{"compound": "tetragonal α-cristobalite SiO₂(101) with single silanols (4.9 per square nanometre) and 2.5 added HF per square nanometre", "system": "one impact of a neutral 50 eV Ar atom, θ = 0°, impact point 0.1 Å from the uppermost Si atom, impact parameter 0.65 Å to an F at +0.4 Å and 0.10 Å to an Si at −1.1 Å relative to the top, Ts = 0 K", "method": "r2SCAN molecular dynamics", "remark": "the total energy wasn't well conserved; one trajectory, not a mean", "greatest recoil energy of any of the slab's Si atoms [eV]": 3.59, "greatest recoil energy of any of the slab's O atoms [eV]": 6.36, "greatest recoil energy of any of the slab's H atoms [eV]": 0.38, "greatest recoil energy of any of the slab's F atoms [eV]": 23.74}